Calculated properties

Au3Os7Ta20(011) slab in Amm2; DFT (r2SCAN); surface energy 2.63 J/m2
BeCoMn2(110) slab in P4_2/mnm; DFT (r2SCAN); surface energy 2.01 J/m2
B2MgN2(10-14) slab in R-3m; DFT (r2SCAN); surface energy 0.47 J/m2
CoHf4Pd11(201) slab in C2/m; DFT (r2SCAN); surface energy 2.02 J/m2